Computed values

r2SCAN+rVV10 predicts that Fe incorporated on the Bi sublattice in rhombohedral bismuth telluride has a nearest-neighbor Fe-Te distance (charge state 0) of 2.70 Å, a displacement of Fe from the lattice site in charge state 0 of 0.21 Å, a nearest-neighbor Fe-Te distance (charge state -1) of 2.79 Å and a displacement of Fe from the lattice site in charge state -1 of 0.15 Å.